rock-salt GeS [Fm-3m]
functional: SevenNet-0 (machine-learned potential)
E_form: -0.15 eV per atom
observed: GeS (Pnma): formation enthalpy = -69 kJ/mol (298 K)

hexagonal Hf3Ti2Ga3 [P63/mcm]
functional: DFT-PBEsol
theoretical bandgap energy: 0.00 eV

Sb2Ga3P5 [I-4m2]
functional: PET-OMat-S (machine-learned potential)
remark: without LO-TO splitting
highest phonon wavenumber at q = 0 (without LO–TO splitting): 349 cm⁻¹

hexagonal ordered InGa0.5Al0.5S3 [P-6m2], external pressure of 2 GPa
functional: WC
theoretical bandgap energy: 0.23 eV

zircon-type YAsO4 [I41/amd]
functional: DFT-PBEsol
E_form: -2.48 eV per atom

KH [Fm-3m]
functional: DFT-PBEsol
remark: doubtful; without LO-TO splitting
highest phonon wavenumber at q = 0 (without LO–TO splitting): 470 cm⁻¹

In2GaAs3 [Cc]
functional: DFT-PBE
crystallographic density D_x: 5.259 g cm⁻³
average nearest-neighbor distance ⟨d_NN⟩: 2.557 Å
length of lattice vector a: 7.397 Å
unit-cell edge length b: 12.84 Å
unit-cell parameter c: 7.385 Å
conventional unit-cell parameter β: 109.3 deg

orthorhombic TaRuO4 [Cmmm]
functional: PET-OMat-S (machine-learned potential)
lowest ω_opt(Γ) (< 0 if imaginary): 36.60 cm⁻¹

trigonal MgZn2S3 [P3m1], biaxial ε_∥ = +1%, (0001) plane
functional: DFT-PBEsol
theoretical bandgap energy: 2.34 eV

layered hexagonal ScN
functional: DFT (LDA)
theoretical bandgap energy: 0.34 eV
observed: ScN (Fm-3m): band gap = 0.9 eV

tetragonal ordered Hf0.5Zr0.5O2 [P-4m2], +3% biaxial (100) strain at constant perpendicular cell length
functional: WC
theoretical bandgap energy: 4.05 eV

tetragonal Ga2S2Te [I4/mmm]
functional: PET-MAD-S 1.6 (machine-learned potential)
V/N: 20.1 Å3/atom